Simulation summary

| Compound | System | Method | Remark | Perpendicular height of zirconium measured from the outermost atoms of the clean surface [Å] | off-site relaxation distance of zirconium [Å] | Shortest d(Zr–Si) [Å] | Shortest d(Zr–Sc) [Å] | Bader charge on Zr [e] | Largest host-lattice atomic displacement u_max [Å] |
|---|---|---|---|---|---|---|---|---|---|
| Zr_Si in ScSi(010) (Sc-terminated, site depth 0.4 Å) | axes c < a < b | rev-vdW-DF2 | not fully relaxed | 0.34 | 0.74 | 2.82 | 2.85 | -0.16 | 0.21 |